PtZn3 (space group I4/mmm)
functional: HSE06
bulk modulus: 137 GPa

Hf7Mo (space group I4/mmm)
functional: r²SCAN
formation energy: 0.14 eV per atom